Computed values

Formula, Functional, Remark, "Substitution energy (Pt taken from solid Pt, W returned to solid W) [eV]", "Segregation energy (from the like site 5.1 Å deep, negative if this site is favored) [eV]"
Pt in place of one W atom 1.2 Å below the Si-terminated tetragonal WSi2(112) surface, r²SCAN+rVV10 on rescaled rev-vdW-DF2 geometries, the same calculation in rev-vdW-DF2 missed its lab check on pure metals, 0.07, -1.09